First-principles data

Within EAM (force field), TaCu (Pm-3m) is found to have an atomic volume of 15 A^3/atom.
CuFeCoAu (Pmm2) (-1.6% biaxial strain in the (001) plane) was studied in PBE, where its atomic volume equals 13 A^3/atom.